When gaseous CoCp(CO)(PH3) (name: carbonyl(cyclopentadienyl)(phosphine)cobalt) is calculated with ωB97M-V//ωB97X-D3(BJ) (remark: not checked against measurements; the double hybrid and the other functionals disagree), the IP_vert is 6.56 eV and the adiabatic ionization potential is 6.13 eV.
When the reaction Zr* + F* + Si(CH3)3(OCH3)(g) → Zr(OCH3)* + SiF(CH3)3(g) at the added Zr atom (originally bonded to 6 F) on β-ZrF4(100) slab with one ZrF4 unit added (A = 1.54 nm² per surface cell) is calculated with RPBE//r²SCAN+rVV10 (remark: not checked against measurements; a state may be metastable), the energy change on ligand uptake is -0.13 eV.
We ran TASK on r²SCAN geometries on Br-doped ZnO (P63mc, 2.78% of O sites substituted, 1.2×10²¹ cm⁻³) (neutral dopants on a regular lattice, r2SCAN cell of the dopant-free crystal, SOC off) (remark: not checked against measurements) and found that its number of conduction-band electrons per donor is 1.
When H2O2 adsorbed on AlN(0001), with NH2 on three in four of the top Al atoms and NH3 on the rest (coverage 1.00 per nm², intact) is calculated with RPBE-D3//r²SCAN+rVV10 (remark: not checked against measurements; the slab has an unscreened polarization field), the E_ads (negative for stable adsorption) is -0.47 eV.
We ran PBE0-D3(BJ)//ωB97X-D3(BJ) on gaseous WF2Cl2 (name: dichlorodifluorotungsten) and found that its singlet–triplet splitting ΔEST (singlet minus triplet, no ZPE) is 0.23 eV.
When the aqueous conversion of [CoCl6]³⁻ (octahedral, singlet) to [CoCl6]³⁻ (octahedral, quintet) is calculated with r²SCAN-D4/SMD//B3LYP-D4 with no outer waters (remark: not checked against measurements; a closed shell was kept, though an open one is lower), the standard free energy change ΔG° at 25 °C is -7.8 kJ/mol.
We ran r²SCAN-D4//ωB97X-D3(BJ) on the gas-phase reaction e + MoCl5(NH2) → MoCl4(NH2) + Cl⁺ + 2e (remark: not checked against measurements) and found that its thermodynamic threshold (T = 0 K) is 14.46 eV.
When an In atom (bonded to 6 O at 2.07 to 2.35 Å) in a-InGaZnO (In:Ga:Zn = 4:2:3) (undefected host, quenched structure no. 1) is calculated with r²SCAN with semicore states (remark: such values missed their lab check, which had only other elements; a learned potential made the glass), the C_Q(¹¹⁵In) is -307 MHz.
We ran DFT-r2SCAN on a B substitutional neighboring an interstitial Ni atom in diamond cubic Si (overall spin moment 1 μB when the defect charge is 0, 0 μB when it is -1) (remark: one vibration describes it poorly; such values missed their lab check) and found that its effective phonon frequency ħΩ for charge state 0 in the 0/-1 configuration coordinate diagram is 13 meV, its HR factor, q = -1, starting at the q = 0 geometry is 8.6, its effective phonon frequency ħΩ for charge state -1 in the 0/-1 configuration coordinate diagram is 14 meV and its free-to-bound emission linewidth at 0 K (electron capture in charge state 0) is 0.04 eV.
We ran HSE06 (relaxed in HSE06) on nitrogen substituting for oxygen in amorphous indium gallium oxide with In:Ga = 3:1 (Fermi level at the CB minimum, reservoirs ½N2 and ½O2) (remark: a learned potential made the glass; not checked against measurements, and a related check on crystals missed) and found that its SD of E_form over sites (charge state +1) is 0.37 eV, its SD of E_form over sites (charge state 0) is 0.18 eV and its SD of E_form over sites (charge state -1) is 0.33 eV.
When orthorhombic Pca2_1 ZrO2 with Al and Ge on 6.25% and 3.12% of the cation sites and compensating V_O on 1.56% of the O sites (cell and ions relaxed to zero stress, single Zr29Al2GeO63 SQS cell) is calculated with DFT-r2SCAN (remark: not checked against measurements; the polar phase is strongly distorted), the a-axis lattice parameter is 5.285 angstrom, the b-axis lattice constant is 5.034 angstrom and the lattice parameter c is 5.077 angstrom.
We ran r²SCAN on HSE06 geometries on Mg replacing Ga neighboring a vacant Ga site in α-GaN (charge -1, spin 3/2, about C1 symmetry, nucleus: N with 3 Ga at 1.93 Å, 3.51 Å from the atom with the most spin) (remark: in a test radical the isotropic part was over 25% off the all-electron value) and found that its a_iso(¹⁴N) is 19.0 MHz and its nitrogen-14 anisotropic hyperfine parameter (A∥ − a)/2 is 11.5 MHz.
When the gas-phase ion-pair formation e⁻ + InMePh → InMe⁺ + Ph⁻ + e⁻ is calculated with CCSD(T)//ωB97X-D3(BJ) (remark: not checked against measurements), the thermodynamic threshold (T = 0 K) is 7.84 eV.
We ran DFT-r2SCAN on an N dangling bond (backed by two Si) with added H near the interface of nitrided SiO2 on Si(001) (in the amorphous SiO2, 2.0 Å away from interface 2) (remark: one site in one model; this method missed its lab check) and found that its d(N-H), q = 0 is 1.013 angstrom, its harmonic N-H stretch wavenumber, charge state 0 is 3540 1/cm, its anharmonic N–H stretch-mode frequency at charge state 0 is 3396 1/cm, its harmonic N-D stretch wavenumber at charge state 0 is 2587 1/cm and its anharmonic N-D stretch wavenumber at charge state 0 is 2509 1/cm.
When O vacancy near the amorphous Al2O3/amorphous In3GaZn2O8 interface (layer: amorphous Al2O3, distance from interface 2: 5.2 Å, bonded atoms: 3 Al) is calculated with DFT-HSE06 (remark: one site in one model; the defect moves or rebonds away from this site), the total spin moment in charge state +2 is 0.00 μ_B and the R_min(Al-Al) across the vacancy (charge +2) is 2.98 angstrom.
We ran optB88-vdW//r²SCAN+rVV10 on HfCl4 adsorbed on a full inhibitor layer of aniline (bound by aniline + OH* → C6H6N* + H2O; 2.3 per nm²), less one molecule per cell, on hydroxylated monoclinic ZrO2(-111), with 4.5 bridging OH per nm² (1.33 nm² cell) (remark: not checked against measurements; includes a rearrangement of the surface) and found that its molecular E_ads, negative for exothermic adsorption is -2.69 eV.
We ran ωB97M-V//ωB97X-D3(BJ) on the reactant complex of the gas-phase abstraction Mo(PhEt)2 + H → Mo(cyclo[C(CHCH3)CHCHCHCHCH])(PhEt) + H2 (doublet; PhEt: ethylbenzene) (remark: not checked against measurements) and found that its 298 K enthalpy referenced to the isolated reactants is 0.6 kJ/mol.
When the aqueous conversion of [Pb(C2H7NO)(H2O)4]²⁺ (distorted pentagonal pyramidal, singlet, ligand bound by 1 alcohol OH and 1 amine N, protonated at coordinated alcohol O) to [Pb(C2H7NO)(H2O)2]²⁺ (seesaw, singlet, ligand bound by 1 alcohol OH and 1 amine N, protonated at coordinated alcohol O) (balanced by liquid water; ligand, in any protonation state: ethanolamine) is calculated with r²SCAN-D4/SMD//B3LYP-D4 with no outer waters (remark: not checked against measurements), the standard free energy change ΔG° at 25 °C is -3.2 kJ/mol.
We ran optB88-vdW//rev-vdW-DF2 on NO/NiSi(010) (Ni/Si-terminated, axis convention b < a < c) (remark: the same calculation in rev-vdW-DF2 missed its lab check) and found that its adsorption energy (negative values indicate binding) is -2.64 eV and its ΔEf (vs. NH3(g), H2O(g), H2(g)) is 1.46 eV.
We ran r²SCAN+rVV10 on the reaction [C5H7O2]* + MoOCl4 → Cl* + [C5H7O2]MoOCl3* at a full inhibitor layer of acetylacetone (enol) (bound by Hacac → C5H7O2* + ½ H2; 3.4 per nm²) on clean (100) surface of TiN (slab cell with a surface area of 1.78 nm²) (remark: not checked against measurements; the top may be a constrained point on the way into the layer) and found that its apparent activation energy relative to the separated reactants is -0.56 eV.
We ran LAK with a full core hole on r²SCAN geometries on an O atom (neighbours Ga at 1.81 Å (which has 4 O), Zn at 2.03 Å (5 O), Zn at 2.03 Å (5 O), In at 2.49 Å (6 O)) in a-InGaZnO (In:Ga:Zn = 1:3:6) (sample 4, generated by quenching, no defect introduced, smeared by 1 eV, energy axis anchored to the peak position measured for ZnO) (remark: not checked against measurements; a learned potential made the glass) and found that its O K-edge σ_abs at peak 1 of 2 is 1.06 Mb and its O K-edge XAS peak cross-section (peak 2 of 2) is 0.78 Mb.
When a Zn atom (neighbours O at 1.92, 1.97, 1.97 and 1.97 Å; nearest metal Zn at 2.98 Å) in amorphous InGaZnO4 (cooled at 270 K/ps) (defect-free, quenched sample 2) is calculated with r²SCAN ΔSCF (remark: not checked against measurements; a learned potential made the glass), the ΔBE(Zn 2p) relative to the Zn mean in the defect-free film is -0.48 eV.
We ran unimolecular rate theory on PBE0-D3(BJ) on gaseous Hdmap (10 Pa in 100 Pa of N2, Hdmap: 1-dimethylamino-2-propanol) (remark: the same calculation in ωB97M-V missed its lab check on main-group rates; faster routes may be missing) and found that its log10 of the upper limit to the total single-step unimolecular decomposition rate in s⁻¹ at 100 °C is -23.0, its log10 of the upper limit to the total single-step unimolecular decomposition rate in s⁻¹ at 200 °C is -13.7, its log10 of the upper limit to the total single-step unimolecular decomposition rate in s⁻¹ at 300 °C is -7.6, its log10 of the upper limit to the total single-step unimolecular decomposition rate in s⁻¹ at 400 °C is -3.3 and its temperature at which the upper bound on the total single-step unimolecular decomposition rate constant reaches 0.01 s⁻¹ is 440 °C.
We ran PBEsol ΔSCF on r²SCAN+rVV10 geometries on a C atom (bonded to 3 H and C; one of 3 alike) of intact adsorbed AlEt3 on hydroxylated α-Al2O3(0001) termination with 15.3 μ-OH/nm² (at a coverage of 0.73/nm²) (remark: its lab check passed, but had no case like this) and found that its C 1s XPS binding energy referred to the vacuum level of the surface before adsorption and calibrated to a single measured peak is 288.63 eV.
We ran ωB97M-V//ωB97X-D3(BJ) on the gas-phase adduct of Al(C2H5)3 with HCOOH preceding protonolysis to Al(C2H5)2(HCOO) and C2H6 (2S+1 = 1) (remark: not checked against measurements) and found that its 298 K enthalpy referenced to the isolated reactants is -82.6 kJ/mol.
When the surface reaction Ta(CH3)2_ads + H_ads → Ta(CH3)_ads + CH4_ads on Al-terminated Al3Ta(110) is calculated with harmonic transition-state theory on r²SCAN+rVV10//rev-vdW-DF2 (remark: the same calculation in rev-vdW-DF2 missed its lab check on barriers; a lower minimum lies just before the saddle), the log10 k_fwd (s⁻¹ per site, unit coverages) at 200 °C is 5.1, the log10 k_fwd (s⁻¹ per site, unit coverages) at 300 °C is 6.4 and the log10 k_fwd (s⁻¹ per site, unit coverages) at 400 °C is 7.4.
We ran PBE0-D3(BJ)//ωB97X-D3(BJ) on the gas-phase abstraction reaction of H atoms with Zn(C2H5)2 to give Zn(C2H4)(C2H5) and H2 (remark: the same calculation in ωB97M-V missed its lab check on activation energies) and found that its ΔH‡(298 K) relative to separated reactants on the doublet surface is 10.6 kJ/mol.
We ran RPBE + defect scattering theory on an interstitial O atom in orthorhombic Rh2Si (Pnma, orthorhombic) (remark: not checked against measurements) and found that its average residual resistivity per at.% over crystal directions, dilute limit is 49.4 μΩ cm per at.%.
When the gas-phase dissociation IrCp(PMe3)⁻ → Ir(PMe3)⁻ + Cp is calculated with ωB97M-V//ωB97X-D3(BJ) (remark: not checked against measurements; a ground state's spin is unsure), the ΔE of dissociation at 0 K is 4.03 eV.
When the O_Al defect 4.9 Å beneath the Al/Sc-terminated (111) surface of Al3Sc (O displaced from the lattice site after relaxation) is calculated with rev-vdW-DF2, the height h of O above the top atoms of the bare surface is -3.59 angstrom, the O offset from the lattice site is 2.25 angstrom, the d_min(O–Al) is 1.96 angstrom, the d_min(O–Sc) is 2.14 angstrom, the Bader charge of the oxygen atom is -1.77 e and the maximum host-atom displacement is 0.17 angstrom.
When the reaction O-Zr(C5H5)(NMe2)2* + H2O → O-Zr(C5H5)(NMe2)(OH)* + HNMe2 (co-reactant's ligand exchange; following O-H* + ZrCp(NMe2)3 → O-Zr(C5H5)(NMe2)2* + HNMe2; the grafted Zr is bonded to one O of the surface) on alpha-cristobalite SiO2 (101) surface, single silanol coverage 4.9 /nm² (lateral cell area of 1.63 nm²) is calculated with RPBE//r²SCAN+rVV10 (remark: not checked against measurements), the E_ads of the unreacted molecule (negative = bound) is -0.28 eV, the E_rxn (separated products vs. separated reactants) is -0.93 eV, the energy change from separated reactants to products still adsorbed on the surface is -0.30 eV and the desorption energy of the gaseous product is -0.63 eV.
We ran rev-vdW-DF2 on an ordered monolayer of the carboxylic acid C5H10O2 (R-COOH → RCOO* + H*, R = butyl, H* on a surface anion) on adsorbate-free monoclinic WO3(001) surface (3.69 molecules/nm², 2 per cell) (remark: protons moved, so the layer isn't quite the equation's product) and found that its tail gauche bond count is 0 per cell, its average number of bonds anchoring the adsorbate to the surface is 1 per molecule and its mean bond length between adsorbate O and surface W is 2.25 angstrom.